According to r²SCAN+rVV10 shifted to the HSE06 gap, intermetallic CaMg5Bi4 in P-3m1 has an ordinary refractive index at 589 nm of 4.44 and an index of refraction for c-polarized light (589 nm) of 4.57.
At the DFT-r2SCAN level, LuInO3 in P63cm shows a conduction-band effective mass of 0.36 mₑ.
According to DFT-r2SCAN, Cs2Ac2Ti3O10 in I4/mmm has an energy separation between the two highest valence bands of 0.00 eV.
According to DFT-r2SCAN, titanium tin oxide (Ti7Sn3O20) in Cmmm has a hole mass along the a-axis of 1.6 mₑ, a hole mass along the b-axis of 1.6 mₑ and an effective mass of holes in the c direction of 3.7 mₑ.
At the DFT-r2SCAN level, Yb2TeO6 in P321 shows a VB effective density of states at 300 K of 8.6e+20 cm⁻³, a valence-band separation E_v1 − E_v2 within the VBM spin channel of 0.00 eV and an energy separation between the spin-up and spin-down valence-band maxima of 0.44 eV.
According to DFT-r2SCAN, intermetallic Ho4RhIn in F-43m has a mean atoms-in-molecules (AIM) basin volume for Ho of 22.0 Å3, a mean atoms-in-molecules (AIM) basin volume for Rh of 31.8 Å3 and a mean atoms-in-molecules (AIM) basin volume for In of 34.1 Å3.
At the DFT-r2SCAN level, barium aluminum germanide (BaAlGe) in P6_3/mmc shows an absorption cross section per unit volume of a small sphere in water from 400 to 700 nm of 12 μm²/μm³ and an absorption cross section per unit volume of a small sphere in water from 700 to 1350 nm of 7.5 μm²/μm³.
According to r²SCAN+rVV10, Ba2SrYSe4 in P2/m has an average net Bader charge per Ba atom of 1.32 e, an average net Bader charge per Sr atom of 1.46 e, an average net Bader charge per Y atom of 1.88 e and an average net Bader charge per Se atom of -1.50 e.